Calculated properties

DFT (PBE) predicts that a neutral In-site vacancy (V_In) in a sheet of BiInSe3 (supercell of 20 atoms) (remark: doubtful) has a WF of 6.0 eV.
PBE+rVV10L predicts that the (001) surface plane of C49 zirconium disilicide (film thickness 7.3 Å) has a WF of 4.3 eV. In the lab, ZrSi2 (Cmcm) shows a work function of 3.95 eV.
DFT (PBE) predicts that the (11-20) surface plane of Ti4C3N (space group R-3m) (film thickness 7.6 Å) has a WF of 3.9 eV.
RPBE predicts that the (001) surface plane of orthorhombic nickel monosilicide (space group Pnma) (film thickness 14.1 Å) has a WF of 4.4 eV. Experimentally, NiSi (Pnma) has a work function of 4.84 eV.